Computed values

r2SCAN (our DFT code, on a learned potential's structure, coarse mesh) gives a (10-11) grain boundary in Ru with O in hole 2 a segregation energy per point defect of -1.37 eV and a grain boundary formation energy of -1.06 J/m2.
r2SCAN gives the S-doped Ir Σ7(123) grain boundary (small-volume substitutional site) a segregation energy per point defect of -0.19 eV, a grain boundary formation energy of 1.41 J/m2 and a grain boundary expansion of 0.914 Å.
PET-MAD (a learned potential) predicts that a Σ9(114) grain boundary in Cu, second form, with S in hole 2 has a segregation energy per point defect of 0.16 eV and a grain boundary expansion of 0.743 Å.
PET-MAD (a learned potential) gives the second variant of the Σ3(111) grain boundary in tungsten with the compressed atom removed a segregation energy per point defect of -3.69 eV and a grain boundary expansion of 0.321 Å.
r2SCAN predicts that a Σ17(223) grain boundary in Cu with O in hole 1 has a segregation energy per point defect of -1.03 eV, a grain boundary formation energy of 0.0900 J/m2, a grain boundary expansion of 0.359 Å and a specific GB resistivity γ of 0.474 fΩ m².
r2SCAN predicts that a Σ11(113) grain boundary in Rh with H in hole 1 has a segregation energy per point defect of -0.19 eV, a grain boundary formation energy of 0.25 J/m2, a grain boundary expansion of 0.242 Å and a specific GB resistivity γ of 0.231 fΩ m².
r2SCAN predicts that a Σ9(114) grain boundary in W with N in hole 1 has a segregation energy per point defect of -2.32 eV, a grain boundary formation energy of 0.87 J/m2 and a grain boundary expansion of 0.403 Å.
PET-MAD (a learned potential) predicts that a Σ3(111) grain boundary in Mo with S at interstitial site 1 has a segregation energy per point defect of -1.89 eV, a grain boundary formation energy of 0.0400 J/m2 and a grain boundary expansion of 0.723 Å.
HSE06 (VASP, on a learned potential's structure, coarse mesh) gives the Cu Σ9(221) GB with interstitial C (site 1) and substitutional O (large-volume site) and S (small-volume site) a segregation energy per point defect of -0.69 eV and a grain boundary formation energy of -0.91 J/m2.
r2SCAN predicts that a Σ3(111) grain boundary in W with S for its tight atom, in a 2-fold cell has a segregation energy per point defect of -2.60 eV, a grain boundary formation energy of 1.42 J/m2, a grain boundary expansion of 0.535 Å and a specific GB resistivity γ of 1.434 fΩ m².
r2SCAN predicts that a Σ3(111) grain boundary in W with F at interstitial site 1 has a segregation energy per point defect of -2.73 eV, a grain boundary formation energy of 0.11 J/m2, a grain boundary expansion of 0.606 Å and a specific GB resistivity γ of 1.677 fΩ m².
r2SCAN (VASP, on a learned potential's structure, cutoff ev: 450, mesh ang: 32, semicore: True) gives a (101̄1) GB in ruthenium decorated with N in void 3, in a supercell 2 times the size of the base cell a segregation energy per point defect of -0.6 eV and a grain boundary formation energy of 0.23 J/m2.
LDA (Quantum ESPRESSO, on a learned potential's structure) predicts that the S-doped Ru (101̄5) GB (interstitial site 1) has a segregation energy per point defect of -2.08 eV and a grain boundary formation energy of 1.08 J/m2.
r2SCAN gives the cobalt Σ19(331) boundary with O incorporated interstitially at position no. 1 a segregation energy per point defect of -1.52 eV and a grain boundary expansion of 0.444 Å.
r2SCAN predicts that a (101̄1) grain boundary in Ru with C at interstitial sites 1 and 2 has a segregation energy per point defect of -0.5 eV and a grain boundary expansion of 0.993 Å.
r2SCAN (our DFT code, on a learned potential's structure, coarse mesh, spin orbit: True) predicts that a Σ9(114) grain boundary in W, second form, with Cl in hole 2 and Cl for its roomy atom has a segregation energy per point defect of -2.94 eV.